| Crystal | Case | Method | Bader charge on the reacting Ru atom in the transition state [e] | Bader charge on the reacting O atom in the transition state [e] | Bader charge on the reacting H atom in the transition state [e] |
|---|---|---|---|---|---|
| clean ruthenium (0001) surface | reaction Hhfac → hfac* + H* (by O-H scission; Hhfac = hexafluoroacetylacetone (enol)), 1.01 nm² periodic slab model | r²SCAN+rVV10 | 0.19 | -1.03 | 0.20 |